DFT results

Q: What does r²SCAN+rVV10 give for a shorted capacitor of tetragonal (P4mm) PbZr0.5Ti0.5O3 (001) between Ag(001) electrodes (16 cation planes thick, ending in (Zr,Ti)O2 below and PbO above, ordered alloy, fcc Ag strained to fit the film, single domain, polarized toward the top interface, at the interface that the polarization points toward) (remark: not checked against measurements)?
A: The vertical distance between the outermost film cations and the electrode's surface plane is 2.44 Å, the electrode rumpling (first atomic layer) is 0.00 Å, the net Bader charge on the half of the electrode adjacent to the interface is -0.87 e/nm², the mean Bader charge q_Bader of the film's outermost O is -1.20 e and the maximum height of the film's O atoms above its outermost cation plane is -0.33 Å.

Q: What does r²SCAN+rVV10 give for a wurtzite-structured AlN(0001) thin film with ruthenium (0001) top and bottom electrodes shorted together (8 cation planes thick, hcp Ru strained to fit the film, abrupt single-domain model, with 2/3 N added for each outermost cation at its top interface, polarized toward the top interface, at the interface that the polarization points toward) (remark: not checked against measurements)?
A: The vertical distance between the outermost film cations and the electrode's surface plane is 2.94 Å, the electrode rumpling (first atomic layer) is 0.16 Å, the net Bader charge on the half of the electrode adjacent to the interface is 3.48 e/nm², the mean Bader charge q_Bader of the film's outermost N is -1.92 e and the maximum height of the film's N atoms above its outermost cation plane is 1.76 Å.

Q: What does r²SCAN+rVV10 give for a shorted capacitor of wurtzite Al0.67Sc0.33N (0001) between Pt(111) electrodes (8 cation planes thick, ordered alloy with zigzag chains of the rarer cation, fcc Pt strained to fit the film, abrupt single-domain model, with Sc in place of all the outermost cations at its top interface, polarized away from the top interface, at the interface that the polarization points away from) (remark: not checked against measurements)?
A: The vertical distance between the outermost film cations and the electrode's surface plane is 2.67 Å, the electrode rumpling (first atomic layer) is 0.09 Å, the net Bader charge on the half of the electrode adjacent to the interface is 0.62 e/nm², the mean Bader charge q_Bader of the film's outermost N is -1.47 e and the maximum height of the film's N atoms above its outermost cation plane is 1.34 Å.

Q: What does r²SCAN+rVV10 give for (100)-oriented t-Hf0.5Zr0.5O2 (P42/nmc) between two rhodium (110) electrodes shorted together (8 cation planes thick, ordered alloy, clamped to the polar phase's lattice, pseudocubic indices, fourfold axis in the plane along the polar phase's long axis, fcc Rh strained to fit the film, abrupt single-domain model, at the wider of its two interfaces) (remark: not checked against measurements; the film didn't stay uniform, so its phase and any polarization are only the starting ones; the film reconstructed here)?
A: The vertical distance between the outermost film cations and the electrode's surface plane is 2.74 Å, the electrode rumpling (first atomic layer) is 0.33 Å, the net Bader charge on the half of the electrode adjacent to the interface is 0.18 e/nm², the mean Bader charge q_Bader of the film's outermost O is -1.20 e and the maximum height of the film's O atoms above its outermost cation plane is 1.01 Å.

Task: estimate the r²SCAN+rVV10 result for a wurtzite Al0.67Sc0.33N(0001) capacitor with short-circuited Mo(110) electrodes (8 cation planes thick, ordered alloy with zigzag chains of the rarer cation, bcc Mo strained to fit the film, abrupt single-domain model, with 1/3 N added for each outermost cation at its top interface, polarized away from the top interface, at the interface that the polarization points away from) (remark: not checked against measurements; an electrode reconstructed).
Answer: vertical distance between the outermost film cations and the electrode's surface plane 2.57 Å, electrode rumpling (first atomic layer) 0.53 Å, net Bader charge on the half of the electrode adjacent to the interface 7.71 e/nm², mean Bader charge q_Bader of the film's outermost N -1.82 e and maximum height of the film's N atoms above its outermost cation plane 3.70 Å

Task: estimate the r²SCAN+rVV10 result for a shorted capacitor of polar (Pca21) Hf0.5Zr0.5O2 (001) between ZrN(110) electrodes (8 cation planes thick, ordered alloy, rock-salt ZrN strained to fit the film, abrupt single-domain model, polarization counted from cubic fluorite, at the interface that the polarization points away from) (remark: not checked against measurements; the electrode is strained by up to 6.4%; an electrode reconstructed; the film reconstructed here).
Answer: vertical distance between the outermost film cations and the electrode's surface plane 2.87 Å, electrode rumpling (first atomic layer) 1.55 Å, net Bader charge on the half of the electrode adjacent to the interface 2.79 e/nm², mean Bader charge q_Bader of the film's outermost O -1.36 e and maximum height of the film's O atoms above its outermost cation plane 1.50 Å

Q: What does r²SCAN+rVV10 give for a short-circuited capacitor of tetragonal P42/nmc ZrO2(100) with N-terminated TiN(111) electrodes (8 cation planes thick, clamped to the polar phase's lattice, pseudocubic indices, fourfold axis in the plane along the polar phase's long axis, rock-salt TiN strained to fit the film, abrupt single-domain model, at the narrower of its two interfaces) (remark: not checked against measurements; an electrode reconstructed; the film reconstructed here)?
A: The vertical distance between the outermost film cations and the electrode's surface plane is 3.03 Å, the electrode rumpling (first atomic layer) is 0.38 Å, the net Bader charge on the half of the electrode adjacent to the interface is -0.21 e/nm², the mean Bader charge q_Bader of the film's outermost O is -1.28 e and the maximum height of the film's O atoms above its outermost cation plane is 0.74 Å.

Task: estimate the r²SCAN+rVV10 result for (100)-oriented t-ZrO2 (P42/nmc) between two nickel (001) electrodes shorted together (8 cation planes thick, clamped to the polar phase's lattice, pseudocubic indices, fourfold axis in the plane along the polar phase's long axis, fcc Ni strained to fit the film, abrupt single-domain model, at the narrower of its two interfaces) (remark: not checked against measurements).
Answer: vertical distance between the outermost film cations and the electrode's surface plane 2.58 Å, electrode rumpling (first atomic layer) 0.25 Å, net Bader charge on the half of the electrode adjacent to the interface 1.00 e/nm², mean magnetic moment in the electrode's first plane 0.73 μB, mean Bader charge q_Bader of the film's outermost O -1.25 e and maximum height of the film's O atoms above its outermost cation plane 1.08 Å

Q: What does r²SCAN+rVV10 give for a shorted FeCAP made of (111)-oriented Pca21 Hf0.5Zr0.5O2 and Ru(0001) electrodes (6 cation planes thick, ordered alloy, hcp Ru strained to fit the film, abrupt single-domain model, polarization counted from cubic fluorite, with In in place of all the outermost cations and 1/2 O removed for each outermost cation at its top interface, polarized toward the top interface, at the interface that the polarization points away from) (remark: not checked against measurements)?
A: The vertical distance between the outermost film cations and the electrode's surface plane is 2.91 Å, the electrode rumpling (first atomic layer) is 0.17 Å, the net Bader charge on the half of the electrode adjacent to the interface is 1.58 e/nm², the mean Bader charge q_Bader of the film's outermost O is -1.24 e and the maximum height of the film's O atoms above its outermost cation plane is 1.01 Å.

Task: estimate the r²SCAN+rVV10 result for a shorted capacitor of polar (Pca21) Hf0.5Zr0.5O2 (111) between Pt(111) electrodes (6 cation planes thick, ordered alloy, fcc Pt strained to fit the film, abrupt single-domain model, polarization counted from cubic fluorite, with Nb in place of all the outermost cations and 1/2 O added for each outermost cation at its top interface, polarized toward the top interface, at the interface that the polarization points toward) (remark: not checked against measurements; an electrode reconstructed; the film became distorted at an interface; the film reconstructed here).
Answer: vertical distance between the outermost film cations and the electrode's surface plane 2.87 Å, electrode rumpling (first atomic layer) 0.42 Å, net Bader charge on the half of the electrode adjacent to the interface -0.13 e/nm², mean Bader charge q_Bader of the film's outermost O -1.12 e and maximum height of the film's O atoms above its outermost cation plane 1.03 Å

Q: What does r²SCAN+rVV10 give for tetragonal (P4mm) PbTiO3(001) sandwiched between short-circuited Pt(001) electrodes (17 cation planes thick, ending in PbO, fcc Pt strained to fit the film, abrupt single-domain model, with Ba in place of all the outermost cations at its top interface, polarized away from the top interface, at the interface that the polarization points toward) (remark: not checked against measurements)?
A: The vertical distance between the outermost film cations and the electrode's surface plane is 2.68 Å, the electrode rumpling (first atomic layer) is 0.04 Å, the net Bader charge on the half of the electrode adjacent to the interface is -2.04 e/nm², the mean Bader charge q_Bader of the film's outermost O is -1.16 e and the maximum height of the film's O atoms above its outermost cation plane is -0.44 Å.

Q: What does r²SCAN+rVV10 give for tetragonal (P4mm) PbZr0.5Ti0.5O3(001) sandwiched between short-circuited Cu(001) electrodes (16 cation planes thick, ending in (Zr,Ti)O2 below and PbO above, ordered alloy, fcc Cu strained to fit the film, single domain, polarized away from the top interface, at the interface that the polarization points toward) (remark: not checked against measurements; an interface reacted)?
A: The vertical distance between the outermost film cations and the electrode's surface plane is 2.37 Å, the electrode rumpling (first atomic layer) is 0.28 Å, the net Bader charge on the half of the electrode adjacent to the interface is -1.52 e/nm², the mean Bader charge q_Bader of the film's outermost O is -1.27 e and the maximum height of the film's O atoms above its outermost cation plane is -0.34 Å.

Task: estimate the r²SCAN+rVV10 result for a short-circuited TiN(111)/HfO2(001)/TiN(111) capacitor with a polar Pca2_1 film and Ti-terminated electrodes (8 cation planes thick, rock-salt TiN strained to fit the film, abrupt single-domain model, polarization counted from cubic fluorite, with 1/2 O removed and 1/2 N added for each outermost cation at its top interface, polarized toward the top interface, at the interface that the polarization points toward) (remark: not checked against measurements; the film reconstructed here).
Answer: vertical distance between the outermost film cations and the electrode's surface plane 2.55 Å, electrode rumpling (first atomic layer) 0.20 Å, net Bader charge on the half of the electrode adjacent to the interface 6.83 e/nm², mean Bader charge q_Bader of the film's outermost N -1.79 e, mean Bader charge q_Bader of the film's outermost O -1.38 e and maximum height of the film's N atoms above its outermost cation plane 1.21 Å

Task: estimate the r²SCAN+rVV10 result for a shorted capacitor of polar (Pca21) Hf0.5Zr0.5O2 (001) between HfN(110) electrodes (8 cation planes thick, ordered alloy, rock-salt HfN strained to fit the film, abrupt single-domain model, polarization counted from cubic fluorite, at the interface that the polarization points away from) (remark: not checked against measurements; the electrode is strained by up to 5.1%; the film reconstructed here).
Answer: vertical distance between the outermost film cations and the electrode's surface plane 2.89 Å, electrode rumpling (first atomic layer) 0.35 Å, net Bader charge on the half of the electrode adjacent to the interface 3.29 e/nm², mean Bader charge q_Bader of the film's outermost O -1.37 e and maximum height of the film's O atoms above its outermost cation plane 1.41 Å

Task: estimate the r²SCAN+rVV10 result for a shorted capacitor of polar (Pca21) Hf0.5Zr0.5O2 (001) on Ti-ended TiN(111) and under Au(111) (8 cation planes thick, ordered alloy, rock-salt TiN and fcc Au strained to fit the film, abrupt single-domain model, polarization counted from cubic fluorite, polarized toward the top interface, at the interface that the polarization points away from) (remark: not checked against measurements; an electrode reconstructed).
Answer: vertical distance between the outermost film cations and the electrode's surface plane 2.83 Å, electrode rumpling (first atomic layer) 0.14 Å, net Bader charge on the half of the electrode adjacent to the interface 6.38 e/nm², mean Bader charge q_Bader of the film's outermost O -1.40 e and maximum height of the film's O atoms above its outermost cation plane 1.73 Å

Q: What does r²SCAN+rVV10 give for a shorted FeCAP made of (001)-oriented Pca21 ZrO2 and W(110) electrodes (8 cation planes thick, bcc W strained to fit the film, abrupt single-domain model, polarization counted from cubic fluorite, with 1/2 O removed for each outermost cation at its top interface, polarized away from the top interface, at the interface that the polarization points away from) (remark: not checked against measurements)?
A: The vertical distance between the outermost film cations and the electrode's surface plane is 2.73 Å, the electrode rumpling (first atomic layer) is 0.25 Å, the net Bader charge on the half of the electrode adjacent to the interface is -0.28 e/nm², the mean Bader charge q_Bader of the film's outermost O is -1.27 e and the maximum height of the film's O atoms above its outermost cation plane is 1.35 Å.

Q: What does r²SCAN+rVV10 give for a wurtzite Al0.75Sc0.25N(0001) capacitor with short-circuited V(110) electrodes (8 cation planes thick, ordered alloy with zigzag chains of the rarer cation, bcc V strained to fit the film, single domain, at the interface that the polarization points toward) (remark: not checked against measurements; the electrode is strained by up to 5.3%; an interface reacted)?
A: The vertical distance between the outermost film cations and the electrode's surface plane is 2.34 Å, the electrode rumpling (first atomic layer) is 0.66 Å, the net Bader charge on the half of the electrode adjacent to the interface is 3.85 e/nm², the mean Bader charge q_Bader of the film's outermost N is -2.13 e and the maximum height of the film's N atoms above its outermost cation plane is 2.18 Å.

Task: estimate the r²SCAN+rVV10 result for a BaTiO3(001) thin-film capacitor (polar tetragonal P4mm phase) with VN(001) electrodes at zero bias (short circuit) (16 cation planes thick, ending in TiO2 below and BaO above, rock-salt VN strained to fit the film, abrupt single-domain model, polarized away from the top interface, at the interface that the polarization points toward) (remark: not checked against measurements).
Answer: vertical distance between the outermost film cations and the electrode's surface plane 2.01 Å, electrode rumpling (first atomic layer) 0.22 Å, net Bader charge on the half of the electrode adjacent to the interface 1.76 e/nm², mean Bader charge q_Bader of the film's outermost O -1.27 e and maximum height of the film's O atoms above its outermost cation plane -0.03 Å

Q: What does r²SCAN+rVV10 give for a shorted FeCAP made of (001)-oriented Pca21 Hf0.5Zr0.5O2 and W(110) electrodes (8 cation planes thick, ordered alloy, bcc W strained to fit the film, abrupt single-domain model, polarization counted from cubic fluorite, with Mo in place of all the outermost cations and 1 O added for each outermost cation at its top interface, polarized away from the top interface, at the interface that the polarization points toward) (remark: not checked against measurements)?
A: The vertical distance between the outermost film cations and the electrode's surface plane is 2.57 Å, the electrode rumpling (first atomic layer) is 0.35 Å, the net Bader charge on the half of the electrode adjacent to the interface is 0.06 e/nm², the mean Bader charge q_Bader of the film's outermost O is -1.26 e and the maximum height of the film's O atoms above its outermost cation plane is 0.92 Å.